Calculated properties

complex of NV⁻ and a cap-position Ge impurity in diamond at a ¹³C concentration of 3.55% by r2SCAN broken-symmetry total energies -> zero-spin state above the triplet 0.15 eV